First-principles data

At the HSE06 hybrid DFT level, the aluminum–platinum complex (Al_{Si}–Pt_{Si}) in Si-I (charge 0, spin 1/2, about C1 symmetry, nucleus: Si with 3 Si at 2.34 to 2.36 Å and 1 Al at 2.43 Å, 6.07 Å from the atom with the most spin) shows an atomic spin population (Voronoi partitioning) of 0.043 electrons, a local s-channel spin population (PAW-sphere projection) of 0.003 electrons and a p-projected spin magnetization within the atom's PAW sphere of 0.018 electrons.